Computed values

| Crystal | Space group | Method | Remark | K$_0$ [GPa] |
|---|---|---|---|---|
| Ag2SnSTe2 | Cmc21 | PET-OMAD-S (machine-learned potential) | - | 45 |
| Ba2Mn2CoNiP4 | C222 | DFT (PBEsol) | - | 97 |
| Rb3TeF | Pm-3m | r2SCAN meta-GGA | - | 21 |
| AlY$_4$Se$_2$ | Cmcm, orthorhombic | DFT (PBEsol) | - | 71 |
| Cd$_2$Rb$_2$SSe$_2$ | C2/m, monoclinic | PET-OMAD-S+D3(BJ) (machine-learned potential) | - | 27 |
| SnInSc$_4$C$_2$ | P$\bar{6}$m2, hexagonal | SevenNet-0 (machine-learned potential) | - | 90 |
| TiHf$_5$N$_5$ | C2/m, monoclinic | DFT (PBEsol) | - | 250 |
| Al$_4$CuNi | P$\bar{3}$m1, trigonal | EAM (force field) | doubtful: it relaxed to a cell whose proportions differ from the given one's by over 8% | 92 |
| CaSr$_4$O$_5$ | I4/m, tetragonal | DFT (PBEsol) | - | 97 |
| Sn5STe4 | R-3m | DFT (PBEsol) | - | 49 |
| PtLaMg | P4/nmm, tetragonal | DFT (PBEsol) | - | 78 |
| EuZnCuGa2 | I212121 | PET-OMat-S (machine-learned potential) | - | 62 |